CuCl2(001), ligand transfer Cl* + H(Me2amd) → Me2amd* + HCl (Me2amd = N,N'-dimethylacetamidinate), which hands Me2amd to a top Cu atom (originally bonded to 4 Cl), 1.67 nm² cell by r2SCAN+rVV10 (remark: this method missed its lab check on barriers; a higher saddle may lie on the way; a lower magnetic state may exist; a lower path may exist; a surface atom is also pulled from its site; its electronic state is in doubt; the saddle may be that of another motion) => activation barrier (from the adsorbed state) 2.13 eV, transition-state energy (relative to the separated reactants) 1.46 eV, reverse barrier (from the adsorbed products) 0.04 eV
a free-standing (011) film of 8 cation layers cut from monoclinic (P21/c) Hf0.5Zr0.5O2, Hf and Zr in alternate planes, with 2 H2O taken up on each face per 38 Å² cell by r2SCAN+rVV10 (remark: not checked against measurements; sensitive to the arrangement of H) => change from the bulk in the spacing between cation layers 1 and 2 (counted from the face with the higher vacuum level) 0.8 %, change from the bulk in the spacing between cation layers 2 and 3 (counted from the face with the higher vacuum level) -0.7 %, change from the bulk in the spacing between cation layers 3 and 4 (counted from the face with the higher vacuum level) 1.4 %, change from the bulk in the spacing between cation layers 4 and 5 (counted from the face with the higher vacuum level) -0.1 %, change from the bulk in the spacing between cation layers 5 and 6 (counted from the face with the higher vacuum level) 1.5 %, change from the bulk in the spacing between cation layers 6 and 7 (counted from the face with the higher vacuum level) -0.9 %
F-covered Si(110) with one adatom bound to each topmost Si, etch step (*Si)SiF3 + *Si-F → *Si-*Si + SiF4(g) (SiF4 leaving, with a neighbour's F; once the site has reacted with 2 F2), 1.25 nm² supercell by RPBE//r2SCAN+rVV10 (remark: r2SCAN+rVV10 missed its lab check on barriers; a higher saddle may lie on the way; may include the relief of strain in an etched pit; the saddle covers only a later part of the step; the saddle covers only part of the step) => reverse barrier (from the adsorbed products) 2.99 eV
amorphous SiO₂ surface with an OH density of 4.1 nm⁻², reaction O-H* + (O)2MoCl3* → (O)3MoCl2* + HCl (later ligand exchange; following O-H* + MoCl5 → O-MoCl4* + HCl and then O-H* + O-MoCl4* → (O)2MoCl3* + HCl; the grafted Mo is bonded to two O of the surface), surface cell area 1.45 nm² by HSE06-D3(BJ)//r2SCAN+rVV10 with a ωB97M-V cluster correction (remark: r2SCAN+rVV10 missed its lab check on barriers; one patch of a glass that a learned potential made) => activation barrier 1.03 eV, reverse barrier (from the adsorbed products) 0.12 eV, overall barrier (largest rise from any state to a later one, desorption included) 1.03 eV
β-Si₃N₄(0001) slab with coverages of 6.0 nm⁻² for Si-H and 6.0 nm⁻² for NH, reaction N-H* + HfCl4 → N-HfCl3* + HCl, A = 1.50 nm², P = 10 Pa by transition-state theory on optB88-vdW//r2SCAN+rVV10 (remark: r2SCAN+rVV10 missed its lab check on sticking probabilities; a lower path may exist; with estimated vibrations) => log10 of the rate constant of the reaction from the adsorbed state in s⁻¹ (250 °C) -9.8
VN (P6̄m2), dissolved Al, element-rich limits at μi = μi(pure element) or where a vacancy formation energy reaches zero, other compounds neglected by PBEsol on r2SCAN geometries (remark: not checked against measurements; a structure wasn't relaxed in its final electronic state) => equilibrium activation energy of diffusion as an interstitial, from its most stable site (V-rich) 8.67 eV, equilibrium activation energy of diffusion as an interstitial, from its most stable site (N-rich) 11.43 eV
hydroxylated monoclinic HfO2(-111), with 2.3 terminal OH and 2.3 bridging OH per nm², Hf atom (in C3H8HfN; bonded to N, and to 3 O of the surface) of the adsorbed product of the step O-H* + (O)2Hf(NEtMe)2* → (O)3Hf(NEtMe)* + HNEtMe (earlier: Hf(NEtMe)4 binds at O-H and loses NEtMe as HNEtMe, then the grafted group loses NEtMe as HNEtMe to another O-H), coverage 0.76 per nm² by HSE06 ΔSCF on r2SCAN+rVV10 geometries (remark: its lab check passed, but had no case like this; its calibration, in a metal, may not carry over; the product may have lower forms; less sure for a transition metal in a compound) => core-level Hf 4f7/2 binding energy (from the vacuum level of the adsorbate-free surface, calibrated to one measured line) 20.87 eV
the gas-phase dissociative ionization e⁻ + SnFI → SnF⁺ + I + 2 e⁻ by PBE0-D3(BJ)//ωB97X-D3(BJ) (remark: not checked against measurements) => thermochemical threshold energy at 0 K 10.13 eV
interstitial H near the interface of monoclinic HfO2(001) on amorphous SiO2, 4.7 Å into the monoclinic HfO2 from interface 1, bonded to 1 O at charge +1, bonded to 3 Hf at charge -1 by TASK (remark: one site in one model; shallow levels aren't counted) => stable charge with the Fermi level at the VBM of monoclinic HfO2 1 e, stable charge with the Fermi level at the CBM of monoclinic HfO2 -1 e
AlN(0001) with every outermost Al atom capped, 75% by NH₂ and 25% by NH₃, reaction N-H* + MoO2Cl2 → N-MoO2Cl* + HCl, 1.00 nm² surface unit cell by r2SCAN+rVV10 (remark: not checked against measurements; other bonds change too; the adsorbed by-product has given its proton to another atom; the polar slab has an unscreened field) => reaction energy (from the separated reactants to the adsorbed products) -1.18 eV, desorption energy of the gaseous product 0.94 eV
clean ruthenium (0001) surface, reaction Hf(NMe2)4 → Hf(NMe2)3* + NMe2* (Hf(NMe2)4 = tetrakis(dimethylamido)hafnium) at a full inhibitor layer of methanesulfonic acid (bound by MeSO3H → CH3SO3* + ½ H2; 5.7 per nm²), 1.57 nm² surface unit cell by r2SCAN+rVV10 (remark: not checked against measurements; a structure isn't fully relaxed; an inhibitor lifts off the surface, over an unknown barrier; from a constrained structure, not a true saddle; includes a rearrangement of the surface; the inhibitors move aside, over an unknown barrier) => transition-state energy (relative to the separated reactants) 3.18 eV, activation barrier (from the adsorbed state) 3.89 eV, shift of the transition-state energy by the inhibitor (inhibited less uninhibited surface, each at its best site) 6.38 eV
gaseous SiBr(OMe)2, name: bromodimethoxosilicon by ωB97X-D3(BJ) => Si-Br distance 2.250 Å, Si-O distance (center to ligand) 1.628 Å, Br-Si-O angle 110 degrees, O-Si-O angle 105 degrees
amorphous In-Ga-O with In:Ga = 3:1, 11 O atoms (those within 4 Å of the defect) at an O vacancy holding one H (charge +1; as H on metal; the missing O was bonded to 2 In and 2 Ga; nearest metals Ga at 2.0 Å, In at 2.1 Å, Ga at 2.3 Å, In at 2.7 Å and Ga at 3.3 Å) by r²SCAN (remark: not checked against measurements; a learned potential made the glass; without the cell's charged background, about 0.2 eV higher per unit of positive charge) => mean initial-state O 1s binding-energy shift (relative to the same atoms without the defect) 0.15 eV
amorphous InGaZnO4 (cooled at 270 K/ps), Zn atom (bonded to 4 O; 3.70 Å from the defect) at an O vacancy (charge 0; the missing O was bonded to 1 In, 1 Ga and 2 Zn; nearest metals Zn at 1.8 Å, Ga at 1.9 Å, In at 2.0 Å, Zn at 2.5 Å and Zn at 3.7 Å) by r²SCAN (remark: such values missed their lab check; a learned potential made the glass) => quadrupole coupling C_Q of ⁶⁷Zn 16.8 MHz, field-gradient asymmetry η 0.47
the gas-phase dissociation LaCl2(NCO)⁺ → LaCl(NCO) + Cl⁺ by ωB97M-V//ωB97X-D3(BJ) (remark: not checked against measurements) => dissociation energy at 0 K 8.50 eV
vanadium- and nitrogen-doped tetragonal HfO₂ (space group P42/nmc) with V on 12.5% of the cation sites and N on 6.25% of the anion sites, fully relaxed, single Hf₂₈V₄O₆₀N₄ SQS by r2SCAN+rVV10 (remark: not checked against measurements; the tetragonal cell is distorted, and is tetragonal only on average) => shortest edge of the pseudocubic cell 5.023 Å, middle edge of the pseudocubic cell 5.027 Å, longest edge of the pseudocubic cell 5.234 Å